We ran GGA-PBEsol on manganese tetraboride (MnB4) in Pnnm, no. 58 (+2.25% uniaxial strain along [100], other dimensions held) and found that its reflectance at 589 nm is 42.27 %, its n(589 nm) is 4.351, its Im(ñ) at 589 nm is 1.232, its n(193 nm) is 2.208 and its Im(ñ) at 193 nm is 1.814.